Computed values

Crystal & Theory & Remark & Fluorine-silicon distance in the activated complex (bond being broken) [Å] & Modulus of the imaginary harmonic frequency of the transition structure on a rigid slab [cm^-1] & q_Bader(ads) at the TS [e] & ΔE_ZPE‡ for the forward reaction [eV] \\
\hline
splitting of surface-bound SiF4 into surface-bound SiF3 and one fluorine adatom on the molybdenum/silicon-terminated (110) face of tetragonal MoSi2 & rev-vdW-DF2 & DFT didn't follow the whole path & 2.31 & 156 & -0.95 & -0.06 \\